DFT results

Formula & Space group & System & Theory & Surface energy per unit area [J/m2] \\
\hline
MgHf$_2$Ir$_3$ intermetallic & P4/mmm, No. 123 & (110) surface plane, slab thickness = 6.7 Å & DFT (r2SCAN) & 2.00 \\
Au$_7$Ag$_5$ intermetallic & C2/m, No. 12 & (010) surface plane, slab thickness = 4.3 Å & PET-OMAD-S (machine-learned potential) & 1.29 \\